Computed values

Y5PtTe4 (space group I4/mmm) / r²SCAN+rVV10 / ΔEf -1.49 eV per atom